First-principles data

mercury zinc sulfide (Hg2Zn3S5) (space group R3m); DFT (PBEsol); volume: 21.5 Å³ per atom
zirconium indium nitride (Zr3InN) (space group Pmmm); DFT (PBEsol); volume: 18.2 Å³ per atom
Ta-Pd compound Ta5Pd2 (space group I4/mmm); hybrid DFT (HSE06); energy of formation: -0.30 eV per atom
Mg-Ti-Rh compound Mg3TiRh4 (space group P4/mmm); DFT (r2SCAN); lattice constant a: 4.339 Å; lattice constant c: 6.201 Å; density: 7.573 g/cm³; mean distance to the nearest neighbour: 2.653 Å
MgIn2SnAs4 (space group I-42m); hybrid DFT (HSE06); energy of formation: -0.38 eV per atom
Sc-Mo compound ScMo5 (space group C2/m), +0.75% biaxial strain in the (001) plane; hybrid DFT (HSE06); calculated band gap: 0.00 eV
In3Al2P3As2 (space group Imm2), -1% biaxial strain in the (001) plane; DFT (r2SCAN); energy relative to the unstrained cell: 1.609 meV/atom; mean in-plane stress, positive in tension: -1.062 GPa
MoIr2Ga (space group P4/mmm); DFT (PBEsol) (remark: without LO-TO splitting); top optical phonon: 260 cm⁻¹